Computed values

Formula & Case & Method & Hydrogen–nitrogen bond distance in the defect center [Å] & H···N distance from the defect H atom to the nearest acceptor it points toward [Å] & net spin magnetic moment [μB] \\
\hline
hexagonal boron nitride & hydrogen–magnesium defect pair ($\mathrm{H_{i}}$–$\mathrm{Mg_{B}}$), lattice fixed at experiment, defect charge +1, C1 symmetry slightly distorted from Cs & r²SCAN & 1.017 & 2.192 & 1 \\